[GGA-PBEsol] Sn2ZrTiO6 in #25: lowest zone-centre optic mode frequency (negative when imaginary) = -64.27 cm-1, ε_∞ (isotropic average) = 6.808, mean long-wavelength refractive index = 2.609
[GGA-PBE] GeSiO4 in #216: lowest zone-centre optic mode frequency (negative when imaginary) = -130.6 cm-1
[GGA-PBE] ZnSiN2 in #160: lowest zone-centre optic mode frequency (negative when imaginary) = 162.4 cm-1
[GGA-PBE] AgCoAl in I4mm: lowest zone-centre optic mode frequency (negative when imaginary) = 131.9 cm-1
[MACE-MPA-0 (machine-learned potential)] HfGeO4 in P-4m2: lowest zone-centre optic mode frequency (negative when imaginary) = 36.60 cm-1
[MACE-MPA-0 (machine-learned potential)] PbO, two-dimensional (2D) nanosheet: lowest zone-centre optic mode frequency (negative when imaginary) = 73.61 cm-1
[GGA-PBEsol] BeZnSe2 in #156: lowest zone-centre optic mode frequency (negative when imaginary) = 71.45 cm-1, ε_∞ (isotropic average) = 6.604, mean long-wavelength refractive index = 2.570, optical birefringence (extraordinary minus ordinary) = 0.067
[PBE+D4] InAlSb2 in #115, under uniaxial strain of +1.6% in the [001] direction: lowest zone-centre optic mode frequency (negative when imaginary) = 44.69 cm-1